HSE06 predicts that the As_N–Fe_Ga pair in wurtzite GaN [P6_3mc] (charge -1, spin 2, about C1 symmetry, nucleus: Ga with 4 N at 1.90 to 1.96 Å, 3.26 Å from the atom with the most spin) (remark: the isotropic part lacks core polarization) has a ⁶⁹Ga A-tensor eigenvalue of least magnitude of 8.82 MHz, a middle principal value of A(⁶⁹Ga) by magnitude of 9.53 MHz and a principal value of A(⁶⁹Ga) with the greatest magnitude of 11.4 MHz.